First-principles data

[SevenNet-l3i5 (machine-learned potential)] hexagonal Ti₆Al₂P (P6̄2m, No. 189), neutral aluminum antisite on the titanium site (AlTi) (14-fold site), pure-element reservoirs, 54-atom supercell: formation energy = 0.36 eV
[r2SCAN meta-GGA] MgCu2In (Fm-3m), (110) surface, 4.4 Å film: mean distance to the nearest neighbour = 2.657 Å, distance between the film's outermost nuclei = 2.797 Å, shortest distance between two atoms = 2.642 Å
[r2SCAN meta-GGA] VSiSb (P4/nmm), (100) surface, 3.5 Å film: surface energy = 1.28 J/m2
[DFT (PBEsol)] hexagonal YAu₂Al₃ (P6/mmm, No. 191), aluminum-site zinc (ZnAl), sublattice concentration 1/18: density of states within about 0.4 eV of the Fermi level = 0.278 states/eV per atom
[DFT (PBEsol)] SrYMg4Pt2 (Pm): volume = 22.5 Å³/atom
[PBEsol+DMFT] tetragonal RuCoCu₂ (P4/mmm, No. 123), (110)-oriented surface, 7.1-Å-thick slab: calculated band gap = 0.00 eV
[PBEsol+DMFT] tetragonal nickel germanide (P4/nmm, No. 129), (001)-oriented surface, 14.4-Å-thick slab: calculated band gap = 0.00 eV
[PET-OMat-S (machine-learned potential)] orthorhombic B₃PN₂ (Cmcm, No. 63) (remark: doubtful: it includes the strain energy of another functional's geometry): energy of mixing from BN and BP in the P63/mmc structure = 282.4 meV/atom
[r2SCAN meta-GGA] tetragonal ZrInTe (I4/mmm, No. 139): volume = 24.2 Å³/atom
[DFT (PBEsol)] Ba3LaO4 (I4/mmm): volume = 19.4 Å³/atom
[SCAN+rVV10] monoclinic Ti₂NiAs (P2₁/m, No. 11) (remark: doubtful: it includes the strain energy of another functional's geometry): formation energy = -0.80 eV/atom
[HSE06 hybrid DFT] tetragonal Hf₅RuZn₄ (P4/mmm, No. 123) (remark: doubtful: it includes the strain energy of another functional's geometry): formation energy = -0.35 eV/atom
[HSE06 hybrid DFT] Zr3W3Al2C4 (P3m1), neutral W-on-Zr antisite (site 3 of 3), 48-atom cell: density of states within about 0.4 eV of the Fermi level = 0.333 states/eV per atom
[r2SCAN+rVV10+SOC] monoclinic ordered In₀.₇₅Ga₀.₂₅P₀.₅Sb₀.₅ (Pm, No. 6), indium-site aluminum (AlIn) (site 1 of 3), sublattice concentration 1/12: density of states within about 0.4 eV of the Fermi level = 0.080 states/eV per atom
[DFT (PBEsol)] ZrTi2GeO8 (Cmm2), neutral Ti-on-Ge antisite, 48-atom cell, from the pure elements: formation energy = -4.52 eV
[HSE06 hybrid DFT] TaW2Mo (Immm), (010) surface, 8.9 Å film: work function = 4.70 eV